Simulation summary

We ran MACE-MPA-0 (machine-learned potential) on the Nb-Ru-Ni compound NbRu2Ni (P4/mmm, no. 123) and found that its average volume per atom is 14.1 Å3/atom.